MACE-MPA-0 (machine-learned potential) run on Co4IrTa (F-43m, cubic), biaxially strained by -0.75% in the (001) plane finished: volume = 12.4 Å³ per atom
r2SCAN+rVV10 run on Bi2Ge3Se6 (R3m, rhombohedral) finished: formation energy = -0.25 eV per atom
PBEsol+D3 run on In2S3 (Cc), -3% uniaxial strain along [010] finished: mean electron effective mass = 0.23 electron masses
PET-OMat-S (machine-learned potential) run on CuGa3Y2Zn4 (P-4m2, tetragonal) finished: shear modulus (Hill average) = 31.59 GPa, Young's modulus (Hill average) = 83.60 GPa, elastic constant C11 = 115.7 GPa, elastic constant C12 = 46.07 GPa, elastic constant C13 = 69.94 GPa, elastic constant C33 = 108.1 GPa
r2SCAN+D3(BJ) run on GaSe2Ta2 (R-3m, rhombohedral), biaxially strained by -0.75% in the (0001) plane finished: lattice constant a = 3.237 Å, lattice constant c = 31.89 Å, density = 10.15 g/cm³, mean distance to the nearest neighbour = 2.584 Å, shortest distance from Se to its first shell of neighbours = 2.536 Å, longest distance from Se to its first shell of neighbours = 2.536 Å
HSE06 run on CuPd2Sn (Fm-3m, cubic) (remark: doubtful: it includes the strain energy of another functional's geometry) finished: formation energy = -0.58 eV per atom
r2SCAN run on HfSn2S6, sheet, +4.8% biaxial strain in its plane finished: energy relative to the unstrained cell = 47.67 meV/atom, mean in-plane stress, positive in tension = 3.739 N/m
N12 run on InN2Sc (P-3m1, trigonal), P-3m1 ordering, 25% unlike pairs finished: energy relative to the P-3m1 order with 50% unlike pairs = -10.55 meV/atom
SOGGA run on Fe2Pd3Pt2Ni (Amm2), -1.5% uniaxial strain along [010] finished: volume = 13.3 Å³ per atom
LDA run on HfS2Se2Ta (C2/m, monoclinic), biaxially strained by -2.25% in the (100) plane finished: density of states within about 0.2 eV of the Fermi level = 0.343 states/eV per atom
PBEsol run on CaSnO3 (calcium stannate) (R-3, rhombohedral), -4.5% (0001) biaxial strain, out-of-plane dimension fixed finished: mean electron effective mass = 0.40 electron masses
SOGGA11 run on AsS3F (Pc) (remark: doubtful: it includes the strain energy of another functional's geometry) finished: formation energy = -0.25 eV per atom
PBEsol run on HgLuSn2 (P4/nmm, tetragonal) finished: density of states within about 0.2 eV of the Fermi level = 0.440 states/eV per atom, shear modulus (Hill average) = 28.38 GPa, Young's modulus (Hill average) = 75.01 GPa, elastic constant C11 = 94.69 GPa, elastic constant C12 = 61.58 GPa, elastic constant C13 = 53.79 GPa
r2SCAN run on AgBC4PN3 (R3m), -1.2% uniaxial strain along [11-20] finished: volume = 20.2 Å³ per atom
PET-OMAD-S (machine-learned potential) run on Ag2Ge3 (P63/mmc, hexagonal) finished: volume = 19.4 Å³ per atom
PBEsol run on AgAl4CoRh2 (R-3m, rhombohedral) finished: density of states within about 0.2 eV of the Fermi level = 0.525 states/eV per atom
WC run on CuN2Na5 (I4/mmm, tetragonal), +1% [001] uniaxial strain finished: volume = 23.2 Å³ per atom
r2SCAN run on PbSnHgSe3 (P21/m) finished: formation energy = -0.37 eV per atom
r2SCAN+SOC run on Cu3Au-type Pt3Sn, +1.8% shear, axes [110] and [001] finished: density of states within about 0.2 eV of the Fermi level = 0.329 states/eV per atom, mean Fermi velocity = 2.601 10⁵ m/s, energy relative to the unstrained cell = 1.205 meV/atom, shear stress = 1.308 GPa
r2SCAN run on NiSi4Ti (F222, orthorhombic) finished: density of states within about 0.2 eV of the Fermi level = 0.546 states/eV per atom
PBEsol run on Ni5Sc4Ti (P4/mmm, tetragonal) finished: volume = 14.8 Å³ per atom
HSE06 run on AsBa2GaPd6 (R-3m, rhombohedral), -1% [0001] uniaxial strain finished: energy relative to the unstrained cell = 0.426 meV/atom, uniaxial stress, positive in tension = -0.587 GPa
PBEsol run on AlKSe2 (I4/mcm, tetragonal) finished: shear modulus (Hill average) = 17.11 GPa, Young's modulus (Hill average) = 42.33 GPa, elastic constant C11 = 44.85 GPa, elastic constant C12 = 14.45 GPa, elastic constant C13 = 10.12 GPa
mBEEF run on C2H9N4Te4P (Cc, monoclinic) (remark: doubtful: it includes the strain energy of another functional's geometry) finished: formation energy = -0.03 eV per atom